Relaxed structures from a DFT study of a neutral Si atom on As's site in clean AlAs(110)

They can include metastable forms and reference structures, such as a clean host or a free molecule. Learned potentials proposed many of the starting structures, and made any amorphous part.

A slab (Al54As53H12Si, net moment 1 μB), relaxed in r2SCAN+rVV10 with the first 24 atoms held:
120
Lattice="12.0183 0 0 0 11.331 0 0 0 30" pbc="T T F"
H 0 0.912 6
H 4.006 0.912 6
H 8.012 0.912 6
H 2.003 3.366 6.041
H 6.009 3.366 6.041
H 10.015 3.366 6.041
H 0 6.578 6
H 4.006 6.578 6
H 8.012 6.578 6
H 2.003 9.031 6.041
H 6.009 9.031 6.041
H 10.015 9.031 6.041
Al 0 0 7.29
Al 4.006 0 7.29
Al 8.012 0 7.29
As 2.003 4.249 7.29
As 6.009 4.249 7.29
As 10.015 4.249 7.29
Al 0 5.665 7.29
Al 4.006 5.665 7.29
Al 8.012 5.665 7.29
As 2.003 9.915 7.29
As 6.009 9.915 7.29
As 10.015 9.915 7.29
As 0 1.34 9.325
As 4.006 1.34 9.325
As 8.012 1.341 9.324
Al 2.003 2.753 9.256
Al 6.009 2.754 9.257
Al 10.015 2.754 9.257
As 0 7.006 9.324
As 4.006 7.006 9.324
As 8.012 7.005 9.325
Al 2.003 8.419 9.258
Al 6.009 8.419 9.257
Al 10.015 8.419 9.257
As 2.003 4.168 11.272
As 6.009 4.168 11.275
As 10.016 4.168 11.274
Al 0 5.584 11.309
Al 4.006 5.584 11.309
Al 8.012 5.583 11.309
As 2.003 9.834 11.274
As 6.01 9.834 11.273
As 10.015 9.834 11.273
Al 0 11.249 11.309
Al 4.006 11.249 11.309
Al 8.012 11.25 11.308
As 0 1.338 13.303
As 4.006 1.338 13.303
As 8.012 1.34 13.301
Al 2.003 2.754 13.283
Al 6.008 2.755 13.288
Al 10.016 2.755 13.288
As 0 7.005 13.302
As 4.006 7.005 13.302
As 8.012 7.003 13.303
Al 2.003 8.421 13.288
Al 6.01 8.42 13.285
Al 10.015 8.42 13.285
As 2.003 4.169 15.291
As 6.007 4.168 15.299
As 10.017 4.168 15.299
Al 0.001 5.586 15.297
Al 4.005 5.586 15.297
Al 8.012 5.583 15.298
As 2.003 9.833 15.3
As 6.01 9.834 15.294
As 10.015 9.834 15.294
Al 0 11.25 15.3
Al 4.006 11.25 15.3
Al 8.012 11.251 15.296
As 0.002 1.341 17.296
As 4.004 1.341 17.297
As 8.012 1.35 17.286
Al 2.003 2.761 17.305
Al 6.006 2.76 17.314
Al 10.019 2.76 17.314
As 0 7.008 17.293
As 4.006 7.008 17.293
As 8.012 7.006 17.292
Al 2.003 8.424 17.316
Al 6.01 8.424 17.307
Al 10.015 8.424 17.307
As 2.003 4.162 19.318
As 6.009 4.155 19.337
As 10.015 4.155 19.337
Al 4.008 5.586 19.283
Al 8.012 5.586 19.282
Al 12.017 5.586 19.283
As 2.003 9.812 19.344
As 6.014 9.83 19.319
As 10.011 9.83 19.319
Al 0.002 11.252 19.289
Al 4.004 11.252 19.289
Al 8.012 11.263 19.273
As 0.002 1.358 21.299
As 4.004 1.358 21.299
As 8.012 1.358 21.289
As 4.025 7.031 21.284
As 8.012 7.026 21.29
As 11.999 7.031 21.284
Al 2.003 2.796 21.398
Al 6.009 2.781 21.409
Al 10.015 2.781 21.409
Al 2.003 8.433 21.421
Al 6.018 8.464 21.387
Al 10.007 8.464 21.387
Al 8.012 5.179 22.849
Al -0.001 10.833 22.845
Al 4.007 10.833 22.845
Al 8.012 10.842 22.848
Al 4.137 5.242 22.917
Al 11.888 5.242 22.917
Si 2.003 4.272 23.371
As 2.003 9.677 23.541
As 6.012 9.675 23.529
As 10.012 9.675 23.528
As 6.062 3.985 23.562
As 9.963 3.985 23.562

A slab (Al54As53H12Si, net moment 1 μB), relaxed in r2SCAN+rVV10 with the first 24 atoms held:
120
Lattice="12.0183 0 0 0 11.331 0 0 0 30" pbc="T T F"
H 0 0.912 6
H 4.006 0.912 6
H 8.012 0.912 6
H 2.003 3.366 6.041
H 6.009 3.366 6.041
H 10.015 3.366 6.041
H 0 6.578 6
H 4.006 6.578 6
H 8.012 6.578 6
H 2.003 9.031 6.041
H 6.009 9.031 6.041
H 10.015 9.031 6.041
Al 0 0 7.29
Al 4.006 0 7.29
Al 8.012 0 7.29
As 2.003 4.249 7.29
As 6.009 4.249 7.29
As 10.015 4.249 7.29
Al 0 5.665 7.29
Al 4.006 5.665 7.29
Al 8.012 5.665 7.29
As 2.003 9.915 7.29
As 6.009 9.915 7.29
As 10.015 9.915 7.29
As 0 1.341 9.323
As 4.007 1.34 9.325
As 8.012 1.34 9.324
Al 2.004 2.753 9.255
Al 6.009 2.754 9.257
Al 10.015 2.754 9.257
As 0 7.006 9.324
As 4.007 7.006 9.325
As 8.012 7.006 9.325
Al 2.003 8.419 9.257
Al 6.01 8.42 9.259
Al 10.015 8.419 9.256
As 2.004 4.169 11.27
As 6.009 4.168 11.273
As 10.015 4.168 11.274
Al 0 5.583 11.307
Al 4.007 5.584 11.31
Al 8.012 5.584 11.31
As 2.004 9.834 11.273
As 6.01 9.833 11.278
As 10.015 9.834 11.272
Al 0 11.249 11.307
Al 4.007 11.249 11.31
Al 8.012 11.249 11.309
As 0.001 1.339 13.3
As 4.008 1.338 13.304
As 8.012 1.339 13.303
Al 2.005 2.754 13.28
Al 6.01 2.756 13.287
Al 10.015 2.755 13.288
As 0.001 7.005 13.298
As 4.007 7.005 13.305
As 8.011 7.005 13.303
Al 2.004 8.421 13.287
Al 6.009 8.421 13.294
Al 10.015 8.418 13.282
As 2.006 4.17 15.286
As 6.011 4.172 15.296
As 10.013 4.175 15.295
Al 0.002 5.587 15.294
Al 4.007 5.589 15.305
Al 8.011 5.592 15.302
As 2.005 9.833 15.297
As 6.01 9.828 15.312
As 10.015 9.83 15.291
Al 4.009 11.248 15.3
Al 8.013 11.246 15.297
Al 12.016 11.246 15.292
As 4.012 1.341 17.292
As 8.013 1.339 17.288
As 12.007 1.35 17.275
Al 2 2.748 17.287
Al 6.014 2.757 17.305
Al 10.01 2.768 17.309
As 0.007 7.017 17.283
As 4.009 7.001 17.311
As 8.016 7.013 17.301
Al 2.014 8.431 17.32
Al 6.008 8.423 17.339
Al 10.02 8.429 17.31
As 6.018 4.148 19.322
As 1.994 4.151 19.289
As 10.018 4.17 19.33
Al 0.004 5.599 19.272
Al 4 5.57 19.323
Al 8.007 5.597 19.294
As 10.024 9.836 19.323
As 1.998 9.856 19.319
Al 8.018 11.25 19.282
Al 0.005 11.277 19.271
Al 4.02 11.255 19.289
As 6.013 9.808 19.373
Si 3.995 7.093 21.246
As 0.034 1.37 21.296
As 4.04 1.364 21.302
As 8.057 1.358 21.286
Al 2.041 2.793 21.35
As 8.03 7.034 21.311
As 0.002 7.073 21.257
Al 6.059 2.773 21.383
Al 10.054 2.791 21.393
Al 2.018 8.489 21.399
Al 10.018 8.471 21.396
Al 6.023 8.453 21.511
Al 0.017 5.238 22.808
Al 4.241 5.239 22.784
Al 8.109 5.179 22.852
Al 4.028 10.848 22.871
Al 0.024 10.855 22.861
Al 8.042 10.868 22.875
As 2.115 4.189 23.386
As 6.129 3.98 23.536
As 10.101 4.009 23.539
As 10.04 9.687 23.533
As 2.015 9.706 23.557
As 6.047 9.743 23.608

A slab (Al54As53H12Si, net moment 1 μB), relaxed in r2SCAN+rVV10 with the first 24 atoms held:
120
Lattice="12.0183 0 0 0 11.331 0 0 0 30" pbc="T T F"
H 0 0.912 6
H 4.006 0.912 6
H 8.012 0.912 6
H 2.003 3.366 6.041
H 6.009 3.366 6.041
H 10.015 3.366 6.041
H 0 6.578 6
H 4.006 6.578 6
H 8.012 6.578 6
H 2.003 9.031 6.041
H 6.009 9.031 6.041
H 10.015 9.031 6.041
Al 0 0 7.29
Al 4.006 0 7.29
Al 8.012 0 7.29
As 2.003 4.249 7.29
As 6.009 4.249 7.29
As 10.015 4.249 7.29
Al 0 5.665 7.29
Al 4.006 5.665 7.29
Al 8.012 5.665 7.29
As 2.003 9.915 7.29
As 6.009 9.915 7.29
As 10.015 9.915 7.29
As 0 1.341 9.324
As 4.006 1.341 9.324
As 8.012 1.34 9.324
Al 2.003 2.755 9.262
Al 6.009 2.753 9.256
Al 10.015 2.753 9.256
As 0.001 7.005 9.325
As 4.005 7.005 9.325
As 8.012 7.007 9.323
Al 2.003 8.419 9.257
Al 6.008 8.419 9.257
Al 10.016 8.419 9.257
As 2.003 4.168 11.284
As 6.008 4.169 11.271
As 10.016 4.169 11.271
Al 0.001 5.584 11.311
Al 4.005 5.584 11.311
Al 8.012 5.582 11.306
As 2.003 9.834 11.273
As 6.008 9.834 11.273
As 10.017 9.834 11.273
Al 8.012 11.248 11.308
Al 0.001 11.25 11.308
Al 4.005 11.25 11.308
As 0.001 1.341 13.301
As 4.005 1.342 13.301
As 8.012 1.346 13.294
Al 2.003 2.758 13.307
Al 6.007 2.758 13.285
Al 10.017 2.758 13.285
As 0.002 7.002 13.305
As 4.004 7.002 13.305
As 8.012 7.001 13.298
Al 2.003 8.419 13.285
Al 6.01 8.416 13.284
Al 10.015 8.416 13.284
As 2.003 4.162 15.337
As 6.006 4.172 15.293
As 10.018 4.172 15.293
Al 0.004 5.586 15.308
Al 4.002 5.586 15.308
Al 8.012 5.583 15.294
As 2.003 9.835 15.293
As 6.017 9.837 15.286
As 10.008 9.837 15.286
Al 4.01 11.245 15.288
Al 12.014 11.245 15.288
Al 8.012 11.261 15.289
As 4.018 1.331 17.28
As 12.007 1.331 17.28
As 8.012 1.36 17.279
Al 6.005 2.77 17.31
Al 10.019 2.77 17.31
As 4.017 7.025 17.288
As 8.012 7.009 17.285
As 12.007 7.025 17.288
Al 2.003 8.421 17.306
Al 6.018 8.431 17.3
Al 10.006 8.431 17.3
Al 2.003 2.727 17.376
Si 2.003 4.237 19.322
As 6.018 4.178 19.323
As 10.007 4.178 19.323
Al 0.002 5.601 19.289
Al 4.004 5.601 19.289
Al 8.012 5.596 19.279
As 2.003 9.828 19.32
As 6.029 9.827 19.321
As 9.996 9.827 19.321
Al 4.021 11.236 19.256
Al 12.004 11.236 19.256
Al 8.012 11.274 19.264
As 4.034 1.332 21.269
As 11.99 1.332 21.269
As 8.012 1.373 21.282
Al 2.003 2.684 21.311
As 8.012 7.037 21.296
As 4.034 7.094 21.273
As 11.99 7.094 21.273
Al 6.012 2.795 21.374
Al 10.012 2.795 21.374
Al 2.003 8.471 21.397
Al 6.035 8.491 21.41
Al 9.99 8.491 21.41
Al 4.074 5.226 22.776
Al 8.012 5.186 22.843
Al 11.951 5.226 22.776
Al 4.014 10.837 22.851
Al 12.011 10.837 22.851
Al 8.012 10.882 22.865
As 2.003 4.091 23.312
As 6.01 4.014 23.52
As 10.015 4.014 23.52
As 2.003 9.693 23.537
As 6.025 9.706 23.553
As 10 9.705 23.553

A slab (Al54As53H12Si, net moment 1 μB), relaxed in r2SCAN+rVV10 with the first 24 atoms held:
120
Lattice="12.0183 0 0 0 11.331 0 0 0 30" pbc="T T F"
H 0 0.912 6
H 4.006 0.912 6
H 8.012 0.912 6
H 2.003 3.366 6.041
H 6.009 3.366 6.041
H 10.015 3.366 6.041
H 0 6.578 6
H 4.006 6.578 6
H 8.012 6.578 6
H 2.003 9.031 6.041
H 6.009 9.031 6.041
H 10.015 9.031 6.041
Al 0 0 7.29
Al 4.006 0 7.29
Al 8.012 0 7.29
As 2.003 4.249 7.29
As 6.009 4.249 7.29
As 10.015 4.249 7.29
Al 0 5.665 7.29
Al 4.006 5.665 7.29
Al 8.012 5.665 7.29
As 2.003 9.915 7.29
As 6.009 9.915 7.29
As 10.015 9.915 7.29
As 0 1.341 9.324
As 4.006 1.341 9.325
As 8.013 1.341 9.324
Al 2.002 2.754 9.257
Al 6.01 2.754 9.257
Al 10.015 2.756 9.26
As 0 7.006 9.325
As 4.006 7.009 9.319
As 8.012 7.006 9.325
Al 2.003 8.421 9.26
Al 6.009 8.421 9.26
Al 10.015 8.418 9.256
As 2.003 4.17 11.271
As 6.009 4.17 11.271
As 10.015 4.173 11.276
Al 0.002 5.589 11.314
Al 4.006 5.588 11.303
Al 8.01 5.589 11.314
As 2.003 9.836 11.277
As 6.009 9.836 11.277
As 10.015 9.833 11.271
Al 8.014 11.248 11.308
Al 12.016 11.248 11.308
Al 4.006 11.251 11.313
As 4.006 1.341 13.305
As 8.015 1.339 13.299
As 12.015 1.339 13.299
Al 1.999 2.755 13.284
Al 6.013 2.755 13.284
Al 10.015 2.762 13.292
As 0.001 7.015 13.305
As 4.006 7.006 13.287
As 8.011 7.015 13.305
Al 2.009 8.427 13.299
Al 6.003 8.427 13.299
Al 10.015 8.428 13.29
As 2.001 4.174 15.277
As 6.011 4.174 15.277
As 10.015 4.186 15.296
Al 0.006 5.599 15.304
Al 4.006 5.609 15.321
Al 8.006 5.599 15.304
As 2.002 9.84 15.312
As 6.01 9.84 15.313
As 10.015 9.851 15.298
Al 0.002 11.264 15.305
Al 4.006 11.256 15.309
Al 8.01 11.264 15.305
As 0.001 1.37 17.294
As 4.006 1.367 17.294
As 8.011 1.37 17.294
Al 2.007 2.792 17.303
Al 6.006 2.792 17.303
Al 10.015 2.788 17.315
Si 4.006 7.049 17.251
As 8.027 7.034 17.292
As 12.003 7.035 17.292
Al 10.015 8.45 17.316
Al 2.01 8.417 17.352
Al 6.003 8.417 17.353
As 2.007 4.205 19.32
As 6.006 4.205 19.32
As 10.016 4.187 19.338
Al 8.018 5.626 19.284
Al 12.013 5.626 19.284
Al 4.007 5.66 19.291
As 1.991 9.868 19.344
As 6.021 9.868 19.344
As 10.015 9.861 19.332
Al 4.006 11.282 19.285
Al 8.016 11.297 19.293
Al 12.015 11.298 19.293
As 4.006 1.405 21.29
As 8.015 1.411 21.298
As 12.016 1.411 21.298
As 0.001 7.072 21.295
As 4.006 7.088 21.307
As 8.012 7.072 21.295
Al 2.006 2.832 21.402
Al 6.006 2.832 21.403
Al 10.016 2.834 21.416
Al 1.998 8.507 21.416
Al 6.015 8.507 21.416
Al 10.016 8.495 21.404
Al 4.006 5.233 22.854
Al 8.022 5.23 22.854
Al 12.009 5.23 22.854
Al 0.007 10.895 22.859
Al 4.006 10.895 22.86
Al 8.006 10.895 22.859
As 2.001 4.072 23.525
As 6.012 4.072 23.525
As 10.016 4.063 23.549
As 10.016 9.736 23.529
As 2.004 9.734 23.551
As 6.009 9.734 23.552

A slab (Al54As53H12Si, net moment 1 μB), relaxed in r2SCAN+rVV10 with the first 24 atoms held:
120
Lattice="12.0183 0 0 0 11.331 0 0 0 30" pbc="T T F"
H 0 0.912 6
H 4.006 0.912 6
H 8.012 0.912 6
H 2.003 3.366 6.041
H 6.009 3.366 6.041
H 10.015 3.366 6.041
H 0 6.578 6
H 4.006 6.578 6
H 8.012 6.578 6
H 2.003 9.031 6.041
H 6.009 9.031 6.041
H 10.015 9.031 6.041
Al 0 0 7.29
Al 4.006 0 7.29
Al 8.012 0 7.29
As 2.003 4.249 7.29
As 6.009 4.249 7.29
As 10.015 4.249 7.29
Al 0 5.665 7.29
Al 4.006 5.665 7.29
Al 8.012 5.665 7.29
As 2.003 9.915 7.29
As 6.009 9.915 7.29
As 10.015 9.915 7.29
As 4.006 1.339 9.326
As 8.014 1.338 9.324
As 12.017 1.338 9.324
Al 2 2.753 9.256
Al 6.012 2.753 9.256
Al 10.015 2.758 9.262
As 0.001 7.012 9.324
As 4.006 7.006 9.311
As 8.012 7.012 9.324
Al 2.008 8.423 9.265
Al 6.004 8.423 9.265
Al 10.015 8.424 9.26
As 2.003 4.174 11.256
As 6.01 4.174 11.256
As 10.015 4.182 11.272
Al 0.006 5.595 11.312
Al 4.006 5.613 11.33
Al 8.006 5.595 11.312
As 2.003 9.835 11.289
As 6.009 9.835 11.289
As 10.015 9.847 11.276
Al 0.002 11.259 11.318
Al 4.006 11.251 11.319
Al 8.01 11.259 11.318
As 0.003 1.364 13.306
As 4.006 1.361 13.304
As 8.01 1.364 13.306
Al 2.008 2.786 13.28
Al 6.004 2.786 13.28
Al 10.015 2.779 13.288
Si 4.006 7.034 13.27
As 8.029 7.025 13.303
As 12.001 7.025 13.303
Al 2.007 8.406 13.326
Al 6.006 8.406 13.326
Al 10.015 8.443 13.293
As 2.009 4.214 15.288
As 6.003 4.214 15.288
As 10.015 4.194 15.302
Al 8.017 5.619 15.3
Al 12.014 5.619 15.3
Al 4.006 5.663 15.316
As 1.992 9.875 15.308
As 6.02 9.875 15.308
As 10.015 9.869 15.301
Al 4.006 11.276 15.301
Al 8.015 11.291 15.31
Al 12.016 11.291 15.31
As -0.001 1.393 17.3
As 4.006 1.386 17.29
As 8.013 1.393 17.3
Al 2.008 2.809 17.315
Al 6.004 2.809 17.315
Al 10.015 2.808 17.325
As 0.001 7.048 17.296
As 8.011 7.048 17.296
As 4.006 7.062 17.321
Al 1.999 8.476 17.323
Al 6.013 8.476 17.323
Al 10.015 8.466 17.317
As 2.003 4.207 19.336
As 6.009 4.207 19.336
As 10.015 4.207 19.343
Al -0.001 5.639 19.291
Al 4.006 5.638 19.307
Al 8.013 5.639 19.291
As 2.002 9.873 19.344
As 6.01 9.873 19.344
As 10.015 9.872 19.334
Al 0.001 11.305 19.293
Al 4.006 11.304 19.288
Al 8.011 11.305 19.293
As 4.006 1.411 21.299
As 8.013 1.412 21.303
As 12.017 1.412 21.303
As 0 7.078 21.302
As 4.006 7.079 21.314
As 8.012 7.078 21.302
Al 2.003 2.834 21.411
Al 6.009 2.834 21.411
Al 10.015 2.836 21.414
Al 2.002 8.503 21.417
Al 6.01 8.503 21.417
Al 10.015 8.502 21.41
Al 4.006 5.228 22.867
Al 8.014 5.231 22.86
Al 12.016 5.231 22.86
Al 0.001 10.896 22.862
Al 4.006 10.897 22.862
Al 8.012 10.896 22.862
As 2.001 4.066 23.54
As 6.011 4.066 23.54
As 10.015 4.067 23.545
As 2.003 9.736 23.548
As 6.009 9.736 23.548
As 10.015 9.732 23.541
